Simulation summary

B3LYP-D4/C-PCM run on the third transition state in the aqueous cleavage of the Hf-O bond of HfF3-OHf(OH)3 (a cluster model of HfO2) by H2O2 (keeping its O-O bond), 3 further explicit waters, etchant at 1 mol/L, a path on which the metal first binds the new group; at this point: H transfer finished: Hf–O(leaving group) distance = 2.203 angstrom, absolute value of the imaginary frequency = 599 1/cm